We ran vdW-DF-cx on neutral H in an interstitial position in NbV2 (space group Fd-3m) (supercell size: 24 atoms) and found that its density of states N(E) averaged over approximately E_F ± 0.4 eV is 1.199 states/eV per atom.
We ran AM05 on AlB2-type titanium diboride (space group P6/mmm) and found that its density of states N(E) averaged over approximately E_F ± 0.4 eV is 0.135 states/eV per atom.
When a neutral Fe monovacancy in GdFe2B2 (space group I4/mmm) (supercell size: 25 atoms) is calculated with optPBE-vdW, the density of states N(E) averaged over approximately E_F ± 0.4 eV is 0.814 states/eV per atom, the spin polarization P close to the Fermi level is -18.95 %, the net spin magnetisation per cell is 37.64 μB and the largest local magnetic moment (spin contribution) is 6.780 μB.
When Mo2Co3Pt4 (space group C2/m) is calculated with LDA, the density of states N(E) averaged over approximately E_F ± 0.4 eV is 1.009 states/eV per atom, the spin polarization P close to the Fermi level is -29.11 % and the largest local magnetic moment (spin contribution) is 1.007 μB.
We ran LDA on a neutral Sb monovacancy in SrPtSb (space group P-6m2) (supercell size: 24 atoms) and found that its density of states N(E) averaged over approximately E_F ± 0.4 eV is 0.523 states/eV per atom.
When IrRhCo2Al4 (space group P4/mmm) is calculated with BEEF-vdW, the density of states N(E) averaged over approximately E_F ± 0.4 eV is 0.352 states/eV per atom, the spin polarization P close to the Fermi level is 14.34 %, the largest local magnetic moment (spin contribution) is 0.462 μB and the ΔE_mix vs. P4/mmm RhCoAl2 and P4/mmm IrCoAl2 is 2.404 meV/atom.
When a neutral Rh monovacancy (site 2 of 2) in ScZrRh6 (space group P4/mmm) (supercell size: 32 atoms) is calculated with r2SCAN+SOC, the density of states N(E) averaged over approximately E_F ± 0.4 eV is 0.897 states/eV per atom.
We ran rVV10 on a substitutional Bi impurity at the Mo site (next to 6 S) in NbMo3S7Se (space group Pm) (substituted fraction x = 1/6) and found that its density of states N(E) averaged over approximately E_F ± 0.4 eV is 0.236 states/eV per atom.